Task: estimate the r2SCAN on HSE06 geometries result for Ga on Al's site next to interstitial N in wurtzite AlN (P63mc) (charge +1, spin 1, about Cs symmetry, nucleus: N with 4 Al at 1.84 to 1.91 Å, 3.63 Å from the atom with the most spin, mean of 2 alike) (remark: in a test radical the isotropic part was over 25% off the all-electron value).
Answer: isotropic ¹⁴N hyperfine coupling a 3.35 MHz and axial ¹⁴N hyperfine coupling b (A∥ = a + 2b) 0.90 MHz